When the 121Sb Mössbauer spectrum of ScRuSb [Pnma] is calculated with r2SCAN, the Sb Mössbauer isomer shift with respect to InSb is 2.59 mm/s, the Sb quadrupole interaction eQV_zz is -3.89 mm/s, the EFG V<sub>zz</sub> (Sb) is 8.87 ×10²¹ V/m² and the asymmetry parameter of the electric field gradient at Sb is 0.10.
When ZrNi<sub>4</sub>Ru [No. 216] is calculated with r2SCAN, the Drude plasma energy ħΩ_p is 2.99 eV, the Fermi velocity v<sub>F</sub> (rms) is 1.76 ×10⁵ m/s, the resistivity–mean free path product (ρλ) is 11.5 ×10⁻¹⁶ Ω m² and the spin polarization of the current is 7 %.